Compound	Theory	Remark	Copper interstitial or interstitialcy migration barrier in the [001] direction [eV]	Copper interstitial or interstitialcy migration barrier in the [1-30] direction [eV]
grain boundary diffusion of Cu along the Σ5 (310)[001] symmetric tilt grain boundary in fcc Rh	r2SCAN	this method missed its lab check; may depend on the cell's width	1.53	1.00